- Si dangling bond (backed by three C) with P in place of the Si near the interface of nitrided SiO2 on the polar faces of 4H-SiC, nitrided SiO2/4H-SiC interface 1 (Si face, (0001)), 0.7 Å into the 4H-SiC: HSE06 hybrid DFT (remark: one site in one model; this method missed its lab check) isotropic P-31 hyperfine coupling of the atom with the most spin (charge state +1) 933.2 MHz
- near-interface P_Si–H complex in SiO2/Si(001) model 3, at a depth of 3.4 Å in the Si from interface 1: HSE06 hybrid DFT (remark: one site in one model; this method missed its lab check) isotropic P-31 hyperfine coupling of the atom with the most spin (charge state +1) 462.8 MHz